{"compound": "β-Si3N4(0001) with 6.0 NH2 and 6.0 NH per nm²", "system": "reaction Ga-N-H* + AlMe3 → Ga-N-AlMe2* + CH4 (next cycle's ligand exchange; following N-H* + GaMe3 → N-GaMe2* + CH4 and then N-GaMe2* + NH3 → N-GaMe(NH2)* + CH4 and then N-GaMe(NH2)* + NH3 → N-Ga(NH2)2* + CH4; the grafted Ga is bonded to one N and one NH2 of the surface), 1.50 nm² cell", "method": "r2SCAN+rVV10", "E_HOMO − E_vac of the slab before the reaction step [eV]": -4.49, "energy of the slab's lowest unoccupied state relative to the vacuum level before reaction [eV]": -0.75, "change in outward dipole moment per cell from the initial surface to the transition state [e Å]": -0.17}
{"compound": "hydrogen-terminated silicon (111) with one Si-H bond per top-layer atom", "system": "etch step (*Si)GeBr3 + HBr(g) → *SiH + GeBr4(g) (HBr breaking the last Ge-Si back bond), A_cell = 1.15 nm²", "method": "r2SCAN+rVV10", "remark": "its k-points omit Γ, so the gap may be too wide", "E_HOMO − E_vac of the slab before reaction [eV]": -5.66, "slab LUMO energy vs. vacuum before the reaction step [eV]": -4.23, "vacuum-referenced energy of the slab's highest occupied state after reaction and desorption of any volatile product [eV]": -5.05, "vacuum-referenced energy of the slab's lowest unoccupied state after reaction and desorption of any volatile product [eV]": -3.62}
{"compound": "α-quartz SiO2(10-10) with 7.6 vicinal silanols per nm²", "system": "etch step (*O)Si(OH)3 + H2O(g) + H2O(g) → *OH + H2O(g) + Si(OH)4(g) (H2O breaking the last Si-O back bond, with a second H2O as the proton's relay; once the site has reacted with 2 H2O), 1.31 nm² cell", "method": "r2SCAN+rVV10", "E_HOMO − E_vac of the slab before reaction [eV]": -8.03, "slab LUMO energy vs. vacuum before the reaction step [eV]": -1.66}
{"compound": "hydroxylated monoclinic ZrO2(-111), with 4.5 bridging OH per nm²", "system": "reaction O-H* + AlMe2(OiPr) → O-AlMe(OiPr)* + CH4 (first ligand exchange), 1.33 nm² cell", "method": "r2SCAN+rVV10", "E_HOMO − E_vac of the slab before the reaction step [eV]": -6.53, "energy of the slab's lowest unoccupied state relative to the vacuum level before reaction [eV]": -2.10, "change in outward dipole moment per cell from the initial surface to the transition state [e Å]": -0.06}
{"compound": "chlorinated α-Al2O3(0001), with 5.1 terminal Cl and 5.1 bridging OH per nm²", "system": "etch step *AlCl + *OH + HF(g) → *AlCl-F + H2O(g) (HF turning OH into H2O), 1.37 nm² cell", "method": "r2SCAN+rVV10", "E_HOMO − E_vac of the slab before reaction [eV]": -8.77, "slab LUMO energy vs. vacuum before the reaction step [eV]": -2.81, "vacuum-referenced energy of the slab's highest occupied state after reaction and desorption of any volatile product [eV]": -8.79, "vacuum-referenced energy of the slab's lowest unoccupied state after reaction and desorption of any volatile product [eV]": -2.86}
{"compound": "hydrogen-terminated germanium (110) with one Ge-H bond per top-layer atom", "system": "etch step Cl2(g) → Cl (on a further Ge) + Cl (on the site's own Ge and its neighbour Ge), with the surface's Ge-Ge and Ge-Ge (the named bond) parted (the first reaction of Cl2 near the Ge-Ge chain bond of (*Ge)(*GeH)2GeCl), A_cell = 1.36 nm²", "method": "r2SCAN+rVV10", "remark": "its k-points omit Γ, so the gap may be too wide", "E_HOMO − E_vac of the slab before reaction [eV]": -5.20, "slab LUMO energy vs. vacuum before the reaction step [eV]": -3.07}
{"compound": "bare GaAs(110)", "system": "etch step *Ga + *AsH2 + HBr(g) → *Ga-Br + AsH3(g) (HBr turning AsH2 into AsH3; once the site has reacted with 2 HBr), 1.35 nm² cell", "method": "r2SCAN+rVV10", "remark": "its k-points omit Γ, so the gap may be too wide", "E_HOMO − E_vac of the slab before reaction [eV]": -5.82, "slab LUMO energy vs. vacuum before the reaction step [eV]": -4.11, "vacuum-referenced energy of the slab's highest occupied state after reaction and desorption of any volatile product [eV]": -6.06}
{"compound": "F/Si₀.₅Ge₀.₅(100)-(2×1) at a coverage of one F on each dimer atom", "system": "etch step (*Ge)(*Si)GeF2 + F2(g) → (*Si)GeF3 + *GeF (F2 breaking the Ge-Ge back bond; once the site has reacted with 1 F2), the Ge atom with initial neighbours F 1.72 Å, F 1.78 Å, Si 2.40 Å, Ge 2.43 Å, cleaving its 2.43 Å bond, 1.22 nm² slab cell", "method": "r2SCAN+rVV10", "remark": "its k-points omit Γ, so the gap may be too wide; one random arrangement of the alloy", "E_HOMO − E_vac of the slab before reaction [eV]": -7.05, "slab LUMO energy vs. vacuum before the reaction step [eV]": -5.56, "vacuum-referenced energy of the slab's highest occupied state after reaction and desorption of any volatile product [eV]": -7.27, "vacuum-referenced energy of the slab's lowest unoccupied state after reaction and desorption of any volatile product [eV]": -5.62}